Simulation summary

| formula | system | method | remark | result |
|---|---|---|---|---|
| hexagonal Nb4AlC3(0001)/trigonal Ag2F(01-11) interface | - | r2SCAN+rVV10 | - | ideal work of separation (W_sep) 3.02 J/m2; shortest interatomic distance across the interface 2.11 angstrom; work function of Nb4AlC3 minus that of Ag2F -0.05 eV |
| substitutional Bi on the Ge or Si site at the SiO2/Si0.5Ge0.5(001) heterointerface | 1.62×10¹⁴ cm⁻² | r2SCAN | includes band bending; an idealized interface; this method failed its lab check | dopant-induced potential step at the SiO2/Si0.5Ge0.5 interface (positive when SiO2 bands rise relative to Si0.5Ge0.5) -0.27 eV |
| I-42d CuGaS2(110) on C2/c Y2SiO5(20-1) | - | r2SCAN+rVV10 | - | ideal work of separation (W_sep) 0.78 J/m2; shortest interatomic distance across the interface 1.84 angstrom; interfacial dipole 1.60 eV |
| hexagonal NbAu2(10-10)/orthorhombic AlInN2(010) [wurtzite (10-10)] interface | - | r2SCAN+rVV10 | - | shortest interatomic distance across the interface 1.96 angstrom; interfacial dipole 0.18 eV |
| Cr3Mo on top of a-ZrO2 | - | r2SCAN | a learned potential made the glass; this method failed a lab check: effective work function on HfO₂ | metal gate effective work function 4.082 eV |
| orthorhombic Ni2Si(100)/tetragonal HfO2(001) interface | - | r2SCAN+rVV10 | - | shortest interatomic distance across the interface 1.87 angstrom; interfacial dipole 0.41 eV |
| hexagonal Ti5Si3(10-10)/tetragonal Ba4Sb2O(001) Schottky contact | - | r2SCAN+rVV10 with HSE06 band edges | this method failed a lab check: a barrier's change between two metals on one substrate | n-type Schottky barrier height -0.07 eV; p-type Schottky barrier height 1.02 eV |
| monolayer BiOBr on TiN(100) | - | r2SCAN+rVV10 with HSE06 band edges | this method failed a lab check: a barrier's change between two contacts, against spectra | p-type Schottky barrier height 3.841 eV |
| TiRe deposited on InGaAs2(001) | - | r2SCAN | - | interface energy per unit area 0.07 J/m2 |
| CuSi on top of a-HfO2 | - | r2SCAN | a learned potential made the glass; this method failed a lab check: effective work function on HfO₂ | metal gate effective work function 3.918 eV |
| largely disordered Ni3Nb on top of a-HfO2, interfacial oxygen 7 nm⁻² | - | r2SCAN with HSE06 band edges | a learned potential made the glass; doubtful | p-type Schottky barrier height 3.396 eV |
| substitutional Sb on Ge or Si sites at the Si0.5Ge0.5/Ge(001) interface | 1.55×10¹⁴ cm⁻² | HSE06 | the alloy is an ordered stand-in | energy with respect to the main interfacial site when replacing Ge in the germanium interior 0.12 eV; ΔE vs. main interface site (Ge site, Si0.5Ge0.5 atomic layer 1) 0.02 eV; energy difference ΔE (Ge site in the 2nd Si0.5Ge0.5 atomic plane minus main interfacial site) 0.00 eV; substitutional impurity energy on the germanium site in the bulk region of Si0.5Ge0.5, referenced to the principal interface site -0.07 eV |
| SiO2/Si(111):S_Si, interface site, abrupt model | 1.95×10¹⁴ cm⁻² | r2SCAN | another sort of site lies lower; energies inside the oxide are probably several eV too high; a lone dopant may differ; an idealized interface; this method failed its lab check | energy with respect to the main interfacial site when replacing Si in the silicon interior 0.69 eV; relative energy ΔE (Si site, Si atomic layer 6, main interface site = 0) 0.66 eV; energy change on moving the impurity from the main interface site to a substitutional site in the third atomic layer of Si 0.67 eV; energy at the substitutional site in the second Si atomic layer relative to the main interface site 0.00 eV; relative energy E_rel on a lattice site in the 1st atomic plane of Si (main interface site taken as zero) 0.85 eV; E(X_O, interface) − E(X, main interface site) -1.68 eV |
| PdTe2 deposited on GaN(10-10) | - | r2SCAN | - | interface energy per unit area 1.45 J/m2 |
| a-SiO2/mostly crystalline HfO2 interface with a 75/25 Th/Al mixed-oxide layer | - | r2SCAN with HSE06's opening | a learned potential made the glass | calculated slab E_g 5.119 eV |
| trigonal SrZn2As2(10-11)/tetragonal AlGaAs2(100) [zincblende (110)] interface | - | r2SCAN+rVV10 | - | ideal work of separation (W_sep) 0.56 J/m2; shortest interatomic distance across the interface 2.45 angstrom; interfacial dipole -1.00 eV |
| I-42d AgInS2(110) on I-42d CdSiAs2(110) | - | r2SCAN+rVV10 | - | ideal work of adhesion 1.36 J/m2; shortest interatomic distance across the interface 2.19 angstrom; interfacial dipole 0.28 eV |
| P42/mnm RuO2(110) on R-3m Ca2PI(10-14) | - | r2SCAN+rVV10 with HSE06 band edges | this method failed a lab check: a barrier's change between two metals on one substrate | n-type Schottky barrier height 0.56 eV; p-type Schottky barrier height 1.77 eV |
| crystalline Zr3MoN4 on amorphous HfO2 | - | r2SCAN | a learned potential made the glass | vacuum work function of the separated metal slab 2.587 eV; unrelaxed work of separation 2.322 J/m2 |
| cubic TmAu(111)/tetragonal TeO2(101) interface | - | r2SCAN+rVV10 | this method failed a lab check: work of separation | ideal work of separation (W_sep) 5.06 J/m2 |
| Cd0.5Mg0.5S0.5Se0.5/CdS interface, strained to InP (001) | - | HSE06 + SOC | - | CBO (CdS relative to Cd0.5Mg0.5S0.5Se0.5) -0.540 eV; VBO (Cd0.5Mg0.5S0.5Se0.5 relative to CdS) -0.022 eV; calculated E_g(Cd0.5Mg0.5S0.5Se0.5) 2.653 eV; calculated E_g(CdS) 2.092 eV |
| film of tetragonal MgSiAs2(001) on cubic AlAs(100), lattice match 2 | - | r2SCAN+rVV10 with HSE06 band edges | not checked against measurements | VBO (MgSiAs2 relative to AlAs) 0.27 eV; CBO (MgSiAs2 relative to AlAs) 0.04 eV |
| crystalline W3Hf on top of a-Al2O3, interfacial oxygen 2 nm⁻² | - | r2SCAN | a learned potential made the glass | vacuum work function of the separated metal slab 4.518 eV; unrelaxed work of separation 2.872 J/m2 |
| Ti in place of Ni at the interface of NiSi0.5Ge0.5(10-1) on Si0.5Ge0.5(111) | 1.88×10¹⁴ per cm² | HSE06 | a lone dopant may differ; an idealized interface; the same calculation in r2SCAN failed its lab check | ΔE_seg (NiSi0.5Ge0.5 bulk → interface) -1.23 eV; change in n-type Schottky barrier height (doped − undoped) 0.21 eV |